With PBE, we obtain for TiSiCO₆ in P2 (remark: doubtful: the cell and its end members may not have kept one structure) a mixing energy relative to TiSi₂O₆ and TiC₂O₆ in the C222 structure of -0.614 meV atom⁻¹.